| crystal | case | theory | QTAIM atomic charge of Y in the ground state [e] | shift in the QTAIM atomic charge of Y from its value in the defect-free crystal [e] |
|---|---|---|---|---|
| bixbyite Y2O3 | substitutional silicon on the yttrium site paired with substitutional nitrogen on the oxygen site, charge +2, on the Y site with 6 O at 2.25 to 2.33 Å, atom: Y with 5 O at 2.17 to 2.27 Å and 1 N at 2.41 Å, 2.4 Å from the defect | r²SCAN | 2.17 | -0.03 |